First-principles data

Calculations on the sodium lithium gallium fluoride NaLi2GaF6 in R3 with DFT-r2SCAN (remark: without LO-TO splitting) yield a maximum zone-center phonon frequency (no LO-TO splitting) of 545 cm^-1. Calculations on MgNi2B2 in I4/mmm with phonons alone in r2SCAN, at 300 K yield a r2SCAN electron mean free path at room temperature of 6.0 nm. With DFT-HSE06, we obtain for dolomite-type BaSn(BO3)2 a computed band-gap energy of 5.81 eV. With r2SCAN+rVV10, we obtain for PbSnF4 in Pmmn a ΔEf of -2.48 eV per atom.